Calculated properties

Within r2SCAN, GeSb(PO4)3 in R-3 is found to have a volume of 12.4 Å³/atom. A (001) slab of In3AsSe3 in Cm was studied in r2SCAN+rVV10 (remark: perhaps lowered by a distortion), where its surface energy equals 0.57 J/m2. SrTi2N3 in Immm was studied in PBEsol, where its density equals 5.10 g/cm³, its energy above competing phases equals 42 meV/atom and its states at Fermi level equals 0.34 per eV per atom. Within HSE06, BeCdSn2P4 in I-4 is found to have a calculated band gap of 1.59 eV. Within r2SCAN, pyrochlore Ca2Ru2O7 is found to have a largest atomic moment of 1.37 μB, a magnetisation of 0.00 T and a lead of parallel spins over the best other order of -134 meV per magnetic atom. Within r2SCAN+rVV10, Nd3AsTe3 in R3c (remark: 4f moments left out) is found to have a net moment of 0.00 μB/atom. A (210) slab of YInAl2O6 in Pmn21 was studied in r2SCAN, where its surface energy equals 1.67 J/m2. Zr12Si8SeS3 in P-1 was studied in r2SCAN, where its energy of formation equals -1.21 eV/atom.